Calculated properties

formula & space group & functional & computed energy gap [eV] \\
\hline
CClN & No. 160 & LDA & 5.49 \\